DFT results

Compound  Functional  Theoretical band gap [eV]
free-standing monolayer GaSe  HSE  2.85